First-principles data

| Formula | Symmetry | Case | Functional | Remark | Result |
|---|---|---|---|---|---|
| HfO2 | Pca21 | Sc on Hf's site next to Ti on Hf's site, charge 0, spin 1/2, about C1 symmetry, nucleus: Sc with 7 O at 2.05 to 2.38 Å, part of the defect, 2.38 Å from the atom with the most spin | HSE06 | a lower, rearranged state exists; the electron may be partly the host's own | net spin on the atom (in its Voronoi cell) -0.006 electrons; net s spin on the atom (in its PAW sphere) -0.001 electrons; net p spin on the atom (in its PAW sphere) -0.001 electrons; net d spin on the atom (in its PAW sphere) -0.005 electrons |
| bixbyite indium oxide | Ia-3, #206 | Rh_In center, charge +1, spin 1/2, on the In site with 6 O at a mean 2.18 Å, about Ci symmetry, nucleus: Rh with 6 O at 1.99 to 2.05 Å, part of the defect and with the most spin | HSE06 | - | net spin on the atom (in its Voronoi cell) 0.765 electrons; net s spin on the atom (in its PAW sphere) 0.004 electrons; net p spin on the atom (in its PAW sphere) 0.003 electrons; net d spin on the atom (in its PAW sphere) 0.748 electrons |
| aluminum nitride | - | Hf_Al-Mg_Al associate, charge +1, spin 1/2, about Cs symmetry, nucleus: Hf with 5 N at 2.01 to 2.92 Å, part of the defect, 5.03 Å from the atom with the most spin | DD-PBE0 on HSE06 geometries | - | net spin on the atom (in its Voronoi cell) 0.002 electrons |
| HZO | Pc, #7 | Al_Zr-Y_Zr associate, polar orthorhombic phase, Hf and Zr in alternate (001) planes, charge -1, spin 1/2, about C1 symmetry, nucleus: Y with 8 O at 2.14 to 3.04 Å, part of the defect, 2.58 Å from the atom with the most spin | r²SCAN on HSE06 geometries | this charge is never the stable one | net spin on the atom (in its Voronoi cell) 0.000 electrons |